When adsorbed SiI + adsorbed H → adsorbed HI + adsorbed Si over Cu(111) is calculated with r2SCAN+rVV10//rev-vdW-DF2 (remark: not checked against measurements), the Δ_rE for separately adsorbed species is 1.51 eV.
When the reaction CoCp(CO)* → Co(Cp)* + CO* on Al/Co-terminated CoAl(110) is calculated with optB88-vdW//rev-vdW-DF2 (remark: this method puts whole depositions too far uphill), the Δ_rE for separately adsorbed species is -0.36 eV.
We ran rev-vdW-DF2 on the decomposition of N(CH₃)₂* to CH₃NCH₂* + H* over silicon-terminated C54 TiSi₂(111) with additional preadsorbed silicon (8.8 atoms/nm²) (supercell area of 1.36 nm²) (remark: not checked against measurements) and found that its Δ_rE for separately adsorbed species is 0.35 eV.
We ran optB88-vdW//r2SCAN+rVV10 on the reaction [C2H5O]* + MoOCl4 → Cl* + [C2H5O]MoOCl3 at a full inhibitor layer of ethanol (bound by EtOH + OH* → C2H5O* + H2O; 5.4 per nm²), less one molecule per cell, on non-crystalline Al₂O₃ with 7.2 surface OH groups per square nanometer (surface cell area 1.11 nm²) (remark: not checked against measurements; one patch of a glass that a learned potential made; the slab has a lower form) and found that its reaction energy including product desorption, relative to the separated reactants is 0.55 eV.